Simulation summary

Q: What does mBJ give for KPS3 [C2/m] (remark: doubtful)?
A: The average electron effective mass is 2.71 m₀.

Q: What does DFT-r2SCAN give for InAlAg2Te4 [I-4]?
A: The E_form is -0.41 eV atom⁻¹.

Q: What does HSE06@PBE give for an ultrathin sheet of SbP (remark: doubtful: the step to a band edge, which was taken from another method's bands, may not hold here)?
A: The ionization potential (IP) is 4.19 eV.

Task: estimate the DFT (LDA) result for O3-type CoNaO2.
Answer: V/N 9.0 Å^3/atom

Task: estimate the DFT-HSE06 result for PtSnTe4 [P-3m1].
Answer: calculated bandgap 0.00 eV

Q: What does DFT (LDA) give for LiBiGe2O6 [P4/mmm] (remark: doubtful: it includes the strain energy of another functional's geometry)?
A: The E_form is -1.83 eV atom⁻¹.

Q: What does SCAN give for Pb3SnO4 [I4mm] ((001) biaxial strain, ε = -2.4%)?
A: The average electron effective mass is 0.33 m₀.

Task: estimate the rVV10 result for GeTaCSn [R3m].
Answer: density 7.713 g/cm^3, mean NN distance 2.308 Å, lattice constant a 3.316 Å and mean bond length between the Ta site and its 3 nearest neighbours 2.063 Å

Q: What does DFT-r2SCAN give for PdLi2O2 [C2/c]?
A: The DOS within ~0.4 eV of E_F is 0.418 states/eV per atom.

Task: estimate the PBE0@PBE result for PtZrS4 [P2/m] ((100) biaxial strain, ε = -4.5%).
Answer: calculated minimum vertical band gap 2.045 eV

Task: estimate the PET-OMat-S (machine-learned potential) result for FeCrBP [Pmn2_1].
Answer: E_form -0.21 eV atom⁻¹

Q: What does EAM (force field) give for PdPt2Fe9 [P4/mmm]?
A: The bulk elastic modulus is 150 GPa.